First-principles data

compound	symmetry	theory	remark	E_form [eV atom⁻¹]	measured
RuCu2Al	F-43m	DFT (r2SCAN)	-	-0.18	-
Sr2Rh	#225	optPBE-vdW	-	-0.20	-
CaLuSe2	R-3m	rVV10	-	-1.77	-
SrAuGaN	#129	DFT (r2SCAN)	-	-0.62	-
V2CO	#123	r2SCAN+rVV10	not the ground state; doubtful	-1.32	-
Sr2Sn4Sb3As	#8	AM05	-	-0.48	-
Hg2Zn3Se2Te3	#160	r2SCAN+D4	-	-0.44	-
Hf2GaGe3	#166	DFT (r2SCAN)	-	0.05	-
TiHfNi	#69	DFT (PBEsol)	-	-0.29	-
Mg2SiGeO6	#12	MACE-MPA-0+D3(BJ) (machine-learned potential)	-	-2.54	-
InGaAlSb2As	#9	MACE-MPA-0 (machine-learned potential)	-	-0.20	-
Li2InGaO4	#82	DFT (LDA)	doubtful: it includes the strain energy of another functional's geometry	-2.05	-
Ta3AlC	#63	OFR2	doubtful: it includes the strain energy of another functional's geometry	-0.50	-
Sr2HfO3F2	#129	DFT (PBEsol)	-	-3.51	-
NbRuCo2	#123	DFT (PBEsol)	-	-0.17	-
MgCu4Tl	#216	DFT (PBEsol)	-	-0.02	-
BaCaScTaO6	#216	DFT (PBEsol)	-	-3.22	-
WVSiGe3	#38	DFT (PBEsol)	-	-0.21	-
Heusler-type Mn3Si	-	DFT (PBEsol)	doubtful	-0.38	formation enthalpy -136.8 kJ/mol
Sn2BiNbO6	R3	DFT (r2SCAN)	doubtful: it includes the strain energy of another functional's geometry	-1.77	-
MgInSc2Ni	#63	DFT (r2SCAN)	-	-0.38	-
La6N2O2SeS3	#8	r2SCAN+D3(BJ)-ATM	doubtful: it includes the strain energy of another functional's geometry	-2.68	-
Nb2HfC3	#71	DFT (PBEsol)	-	-0.77	-
TlLaF4	#123	MS2	doubtful: it includes the strain energy of another functional's geometry	-3.21	-